First-principles data

r2SCAN meta-GGA run on Re diffusion along the coincidence interface of Ir(111) with Ti-terminated TiN(111), matched at 16:13 surface cells, rotated by 13.9°, TiN strained by 0.8% and 0.8% (remark: this method missed its lab check; an idealized interface; metastable, as the host can rebuild around the defect; not relaxed in its magnetic state) finished: Re_Ir–V_Ir pair migration barrier along [-101] = 3.35 eV, Re_Ir–V_Ir pair migration barrier along [1-21] = 3.35 eV